DFT results

When a surface Zr atom (bonded to 6 O, and to C of the adsorbate; 1.6 Å below the adsorbate-free surface's top heavy atom) beside intact adsorbed Ru(EtCp)2 on hydroxylated (-111) surface of monoclinic ZrO₂ with 4.5 bridging OH groups per nm² (surface coverage 0.75 nm⁻²) is calculated with r2SCAN on r2SCAN+rVV10 geometries, the Bader atomic charge q(Zr) in the electronic ground state is 2.62 e and the Bader charge of Zr with the core hole (hole charge included) is 2.66 e.